Calculations on Mo3VS8 in #187 ((0001) in-plane biaxial strain of -0.75%) with rev-vdW-DF2 yield a net magnetization of 0.1 μB per atom. With MS0, we obtain for Fe4ZnGaN2 in #187 (remark: doubtful: it includes the strain energy of another functional's geometry) a formation energy of 0.0 eV atom⁻¹. With optB86b-vdW+SOC, we obtain for Co2ScO6 in P-31m an average DOS within approximately ±0.2 eV of the Fermi level of 0.573 states/eV per atom, a maximum local spin moment of 0.836 μB and a magnitude of the largest atomic orbital magnetic moment of 0.043 μB. With HISS+SOC, we obtain for VWB4 in #47 (uniaxially strained by -1% along [100]) an average DOS within approximately ±0.2 eV of the Fermi level of 0.284 states/eV per atom, a strain energy E_s of 1.684 meV atom⁻¹ and a σ_uniaxial (tensile > 0) of -6.580 GPa. Calculations on 1T-hafnium diselenide (uniaxially strained by +1.5% along [0001]) with MACE-MPA-0+D3(BJ) (machine-learned potential) yield a strain energy E_s of 0.534 meV atom⁻¹ and a σ_uniaxial (tensile > 0) of 0.432 GPa. Calculations on PbSiC2 in #25 (constrained to the SnSiC2 lattice) with optB88-vdW yield an average DOS within approximately ±0.2 eV of the Fermi level of 0.298 states/eV per atom. With r²SCAN, we obtain for Sn6Ge7C3 in #6 an average C-site bond length (4 nearest neighbors) of 2.121 Å. With PBEsol, we obtain for PbCoS2 in #129 an average DOS within approximately ±0.2 eV of the Fermi level of 0.614 states/eV per atom, a spin polarization ratio near the Fermi energy of -1.82 % and a maximum local spin moment of 0.136 μB. Calculations on ScTaZr6 in #187 with PET-OMat-S (machine-learned potential) yield a softest optical mode frequency at q = 0 (negative if unstable) of 60.10 cm⁻¹. Calculations on ZrRh5 in #65 with MACE-MPA-0 (machine-learned potential) yield a formation energy of -0.4 eV atom⁻¹. With AK13, we obtain for MgGa2SnN4 in Pmm2 (remark: doubtful) an orientationally averaged electronic relative permittivity ε_r,∞ of 5.600 and a long-wavelength index of refraction (isotropic average) of 2.366. Calculations on WNi7 in #187 with EAM (force field) yield an elastic stiffness c44 of 42.50 GPa, an isotropic Poisson ratio (VRH) of 0.421, a longitudinal acoustic velocity (polycrystalline average) of 4.476 km s⁻¹, a transverse wave speed c_T in a polycrystalline solid of 1.652 km s⁻¹ and a Debye temperature Θ_D from the average sound velocity of 247.3 K. With SCAN, we obtain for Nb3TiSi2Sn2 in #164 (P-3m1 site ordering, fraction of unlike pairs = 20%) (remark: doubtful: it includes the strain energy of another functional's geometry) a formation energy of -0.3 eV atom⁻¹. With SevenNet-l3i5 (machine-learned potential), we obtain for Ti2CrIr2CuGa2 in #115 (uniaxially strained by +0.5% along [100]) a mean atomic volume of 14 Å³ per atom. Calculations on Yb2AgAuIn4 in Amm2 (+1.5% uniaxial strain along [010]) with r²SCAN yield a calculated E_g of 0.0 eV. With PBEsol, we obtain for CoPd2Ni9 in #123 a formation energy of 0.0 eV atom⁻¹. Calculations on NbV2C in #63 with PBEsol yield a formation energy of -0.4 eV atom⁻¹. Calculations on Mg2CdZn2Se5 in #119 (constrained to the Mg2CdZn2S5 lattice) with LMBJ yield a calculated direct band gap of 3.461 eV. Calculations on Mo2TaV3C4 in #164 with HSE06 yield an average DOS within approximately ±0.2 eV of the Fermi level of 0.393 states/eV per atom. With HSE06, we obtain for CsRb2RhO4 in #119 (uniaxially strained by -1% along [001]) a unit-cell edge length a of 6.611 Å, a lattice constant c of 7.691 Å, a density ρ of 4.650 g/cc, a mean nearest-neighbour distance of 2.270 Å, a shortest O–X distance (X in the first shell) of 1.837 Å and a longest O bond length in the first coordination shell of 1.837 Å. With vdW-DF-C09, we obtain for LaCo2 in #227 (without spin polarization) an average DOS within approximately ±0.2 eV of the Fermi level of 1.438 states/eV per atom. With r²SCAN, we obtain for CuAuBi2Te6 in #8 (uniaxially strained by +0.8% along [001]) a mean atomic volume of 34 Å³ per atom. Calculations on C14H18Ag2Cl4N2 in #12 with HSE06+D3(BJ) yield a calculated E_g of 1.3 eV. Calculations on V4C2InSn in #187 with PBEsol yield an elastic stiffness c44 of 109.7 GPa, an isotropic Poisson ratio (VRH) of 0.251, a longitudinal acoustic velocity (polycrystalline average) of 6.450 km s⁻¹, a transverse wave speed c_T in a polycrystalline solid of 3.719 km s⁻¹ and a Debye temperature Θ_D from the average sound velocity of 522.6 K.